Compound, Space group, System, Functional, Remark, Result, experimental value
PdNiGaAl, P4mm, "(110) surface, 8.3 Å film", PET-OMat-S (machine-learned potential), -, surface energy γ 1.09 J/m², -
WIrO4, Cmmm, "(1 0 0)-oriented surface, 13.2 Å film", BLYP, -, DOS near E_F (about ±0.2 eV) 0.465 states/eV per atom, -
TaVC, P3m1, "B at the C position, 1 in 9", r²SCAN, doubtful: it includes the strain energy of another functional's geometry, ΔE_sub 0.86 eV, -
Co2Al5, P63/mmc, "neutral missing Co atom (12-fold site), 28-atom cell", LAK, -, DOS near E_F (about ±0.4 eV) 0.273 states/eV per atom, -
CuPt-ordered InAlP2, R3m, "(11-20) surface, 8.0 Å film", LAK, doubtful: it includes the strain energy of another functional's geometry, surface energy γ 0.83 J/m², -
3R-molybdenum disulphide, -, "two-dimensional crystal, 3 layers", HSE06, -, theoretical minimum direct band gap 2.272 eV, -
BaSnS2, -, "(010) film, about 12 Å thick, with Pb for the outermost Ba", LDA, -, VBM depth below vacuum 5.19 eV, -
MoB2, -, "(11-20) film, about 11 Å thick", PBEsol, -, cell parameter a 3.278 Å; b-axis lattice constant 5.225 Å; avg. NN distance r_NN 1.939 Å; thickness between the outermost atoms 9.182 Å, -
wurtzite AlN, P63mc, "(11-20) surface, 6.3 Å film", PBEsol, -, E_vac − E_CBM 3.14 eV, "AlN (wurtzite, P63mc): electron affinity 1.9 eV (298 K)"
Co3NiSi8, Pmmm, "neutral Si self-interstitial, 24-atom cell, from the pure elements", PET-OMat-S (machine-learned potential), -, ΔE_f 2.87 eV, -
WMoSe3Te, -, sheet, r²SCAN, -, theoretical E_g 1.56 eV, -
RuNiAl2, P4/mmm, -, PBEsol, -, volume 12.5 A^3/atom, -
HgLiTe, Pnma, -, PBEsol, -, volume 23.4 A^3/atom, -
PbSnSTe, R3m, "(11-20)-oriented surface, 4.4 Å film", PBE, -, VBM depth below vacuum 4.71 eV, -
marcasite iron ditelluride, Pnnm, "(0 1 0)-oriented surface, 18.8 Å film", PBE, doubtful, work function Φ 4.73 eV, -
GeSiC, P3m1, "neutral C antisite on the Ge site (next to 4 C), 24-atom cell, from the pure elements", rVV10, doubtful: it includes the strain energy of another functional's geometry, ΔE_f 2.54 eV, -